Calculated properties

Compound & Symmetry & Case & Theory & Energy of cleavage [J m-2] \\
\hline
InGaSSe & P3m1 & nanosheet, 1 layer & PBE+D3(BJ) & 0.3 \\
HfSSe & P3m1 & nanosheet, 1 layer & optB88-vdW & 0.4 \\
W2S3Te & Pmn21 & sheet, 1 layer & PBE+D3(BJ) & 0.6 \\
GeS2 (germanium(IV) sulfide) & P4_2/nmc & nanosheet, 2 layers & PET-OMAD-S+D3(BJ) (machine-learned potential) & 0.5 \\
BiSbSe3 & Cm & nanosheet, 1 layer & CHGNet 0.3.0+D3(BJ) (machine-learned potential) & 0.5 \\
NbWS2Se2 & Cm & nanosheet, 2 layers & PBE+D3(BJ) & 0.6 \\
MoSTe & R3m & sheet, 1 layer & PBE+D3(BJ) & 0.7 \\
CdI2-type MgBr2 & P-3m1 & sheet, 4 layers & PET-OMat-S+D3(BJ) (machine-learned potential) & 0.2 \\